PBEsol on rescaled r2SCAN geometries predicts that brittle cleavage along a (100) sheet of In solutes occupying Cu lattice sites in cubic Cu (Fm-3m) (3.92 In atoms/nm² (1 per 4 primitive surface cells), charge-neutral supercell, cleaved between atomic layers 1.79 Å apart) (remark: the same calculation in r2SCAN missed its lab check) has a segregation energy per In atom from the bulk to the relaxed fracture surface (negative for an embrittler) of -1.21 eV and a relative change in relaxed W_sep vs. the pure crystal of -20.9 %.